Q: What does PBEsol+D3(BJ) give for stibioclaudetite (SbAsO$_{3}$) (P2$_{1}$/c, monoclinic) (remark: doubtful: it includes the strain energy of another functional's geometry)?
A: The mixing energy relative to As$_{2}$O$_{3}$ and Sb$_{2}$O$_{3}$ in the P21/c structure is -33.25 meV atom⁻¹.